compound  space group  functional  compression modulus [GPa]
VSr₃Se₅  Pnma  r2SCAN+D4  42
Ni₇Sc₃B₂  Cmmm  r2SCAN  172
Li3Fe13Co32Sn14P2  P-4m2  r2SCAN  174
ZnCuBa₃Li₃Ge₂SiS₁₂  P1  r2SCAN  43
Mg13Cd4In2Te18  Pmm2  r2SCAN  35
Cs2Ag2PdTe3  P21/m  r2SCAN+rVV10  27
CeTlSe₂  R3̄m  r2SCAN  39
CoAlTe  C2/m  r2SCAN+rVV10  38
Ta3C2S2  P-3m1  r2SCAN  77
IrOsFeMn  P2₁/m  r2SCAN  223
WP (tungsten monophosphide)  P6̄m2  r2SCAN  255
W₃Nb₆CsSi₁₈N₃₆  P6̄m2  r2SCAN  72
Rh₄Cs₂SiAs₃  Amm2  r2SCAN  52
CaRh(OH)Te2  R3m  r2SCAN+rVV10  55
ZnIr  P6̄m2  r2SCAN  234
Ti₄LiS₈  F4̄3m  r2SCAN  60